Hg2Cd (P6/mmm, hexagonal)
functional: r²SCAN
calculated VBM–CBM gap: 0.00 eV

arsenopyrite (FeAsS), temperature: 300, grain: 50
functional: r²SCAN
r2SCAN lattice thermal conductivity for 50 nm grains normalized to the bulk value at room temperature: 37 %

zinc-blende HgO, temperature: 300, doping: 20
functional: a constant relaxation time in r2SCAN with spin-orbit coupling
constant-relaxation-time thermoelectric power for 10²⁰ electrons/cm³ at room temperature: -231 μV K⁻¹
constant-relaxation-time thermoelectric power for 10²⁰ holes/cm³ at room temperature: 289 μV K⁻¹

ScNi2Si2 (I4/mmm, tetragonal)
functional: r²SCAN
phonon-limited resistivity at room temperature along the most conductive direction (r2SCAN): 11.01 μΩ cm
ρ_max/ρ_min over crystal directions in r2SCAN: 1.88
phonon-limited resistivity at 77 K from the Ziman formula (r2SCAN): 1.99 μΩ cm
temperature coefficient of the phonon-limited resistivity at room temperature in r2SCAN: 0.387 % per K
r2SCAN Drude scattering time τ at room temperature: 11.6 fs
intraband plasma energy at the r2SCAN level: 5.12 eV

Pd2OBr2 (I41/amd)
functional: HSE06+D3
calculated VBM–CBM gap: 1.69 eV

Th3IrAl5 (P-62m)
functional: r²SCAN
atomic volume: 22.1 Å^3/atom

Th2Pd (I4/mcm)
functional: r²SCAN
ρ(300 K): 51.0 μΩ cm

TaNbC2 (P6_3/mmc, hexagonal)
functional: r²SCAN
ρ(300 K): 43.4 μΩ cm

Sc3Mg5Cu5Sn8 (R3m)
functional: r²SCAN
hyperbolic bandwidth: 0.00 eV
CIE 1976 a,b chroma: 3
CIELAB L*: 75
red–green coordinate a*: -3
b* color value (+ yellow, − blue): -2
lowest principal plasma energy: 2.83 eV

Th4PdAg (I422, tetragonal)
functional: r²SCAN
magnetic moment per atom: 0.00 μ_B/atom

KI5O13 (C2, monoclinic)
functional: r2SCAN+rVV10
bulk elastic modulus: 27 GPa

Li3VF6 (Pna21)
functional: r2SCAN+U
formation energy: -3.20 eV atom⁻¹